Simulation summary

Within r2SCAN ΔSCF on r2SCAN+rVV10 geometries, a surface Ir atom (bonded to 9 Ir, and to Br of the adsorbate; 1.2 Å below the adsorbate-free surface's top heavy atom; one of 4 alike) beside reacted SiBr4 (split into Br2Si (on Ir and O) and 2 × Br (on Ir)) on Ir(111) surface with a 1/4 ML (2×2) oxygen overlayer in fcc hollow sites (coverage 0.98 × 10¹⁴ cm⁻²) (remark: its lab check passed, but had no case like this; other products may be lower) is found to have an Ir 4f7/2 BE (vs. EF, one-point calibration to experiment) of 60.32 eV, an Ir 4f7/2 chemical shift referenced to the substrate's own Ir 4f7/2 line of -0.49 eV, an initial-state part of BE(Ir 4f7/2) − BE(substrate Ir 4f7/2) of -0.49 eV and an Ir 4f7/2 XPS shift due to final-state effects, measured from the substrate's own peak of 0.00 eV.